Computed values

Formula  Case  Functional  Remark  Result
H interstitial in amorphous InGaZnO₄ (cooling rate 270 K/ps)  electron chemical potential at the CBM, ½H₂ as the reservoir  HSE06  a learned potential made the glass; not checked against measurements  standard deviation over sites of the formation energy (charge +1) 0.24 eV; standard deviation over sites of the formation energy (charge -1, counting only the hydride at -1) 0.35 eV
V_O containing one H in amorphous In_5Ga_1Zn_6O_x  Fermi level at the conduction-band minimum, relative to ½O₂ and ½H₂  HISS  a learned potential made the glass; not checked against measurements; some of its traps are shallow in r2SCAN, and may ionise in a larger cell  standard deviation over sites of the formation energy (charge -1) 0.75 eV
F on O's site in amorphous In-Ga-Zn oxide (In:Ga:Zn = 1:1:4)  Fermi level at the conduction band minimum, against ½F2 and ½O2  r²SCAN  a learned potential made the glass; not checked against measurements; some of its traps are shallow in r2SCAN, and may ionise in a larger cell  standard deviation over sites of the formation energy (charge -1) 0.46 eV
substitutional nitrogen impurity (N_O) in an amorphous oxide of In and Ga in the atomic ratio 1:2  Fermi level at the conduction-band minimum, relative to ½N₂ and ½O₂  DD-PBE0  a learned potential made the glass; not checked against measurements, and a related check on crystals missed  standard deviation over sites of the formation energy (charge +1) 0.47 eV; standard deviation over sites of the formation energy (charge -1) 0.43 eV
V_O in amorphous In-Ga-Zn-O (In:Ga:Zn = 3:2:1 at. ratio)  electron chemical potential at the CBM, ½O₂ as the reservoir  HSE06  a learned potential made the glass; not checked against measurements; some of its traps are shallow in r2SCAN, and may ionise in a larger cell  standard deviation over sites of the formation energy (charge 0) 0.39 eV
N on O's site in amorphous In-Ga-Zn oxide (In:Ga:Zn = 1:1:2)  Fermi level at the conduction band minimum, against ½N2 and ½O2  r²SCAN  a learned potential made the glass; not checked against measurements, and a related check on crystals missed; a single hole may be bound too weakly  standard deviation over sites of the formation energy (charge 0) 0.18 eV
substitutional chlorine impurity (Cl_O) in an amorphous oxide of In and Zn in the atomic ratio 1:1  Fermi level at the conduction-band minimum, relative to ½Cl₂ and ½O₂  HSE06  a learned potential made the glass; not checked against measurements; the sites that gave a value needn't be typical; some sites trap no further electrons; some of its traps are shallow in r2SCAN, and may ionise in a larger cell  standard deviation over sites of the formation energy (charge -1) 0.81 eV
substitutional Cl at the O site in a-InGaZnO with In:Ga:Zn = 2:1:2  Fermi level at the conduction-band minimum, relative to ½Cl₂ and ½O₂  r²SCAN  a learned potential made the glass; not checked against measurements  standard deviation over sites of the formation energy (charge +1) 0.42 eV
H at an interstitial site in amorphous In-Ga oxide (In:Ga = 2:1 at. ratio)  electron chemical potential at the CBM, ½H₂ as the reservoir  DD-PBE0  a learned potential made the glass; not checked against measurements  standard deviation over sites of the formation energy (charge +1) 0.23 eV; standard deviation over sites of the formation energy (charge -1, counting only the hydride at -1) 0.32 eV
O at an interstitial site in amorphous In-Zn oxide (In:Zn = 1:3 at. ratio)  electron chemical potential at the CBM, ½O₂ as the reservoir  HSE06 (relaxed in HSE06)  a learned potential made the glass; not checked against measurements, and a related check on crystals missed  standard deviation over sites of the formation energy (charge 0) 0.13 eV; standard deviation over sites of the formation energy (charge -1) 0.25 eV; standard deviation over sites of the formation energy (charge -2) 0.26 eV